| Compound | Space group | System | Method | Volume [Å³/atom] |
|---|---|---|---|---|
| triclinic Y8Sc24ON32 | P1 | non-spin-polarized | r2SCAN | 12.2 |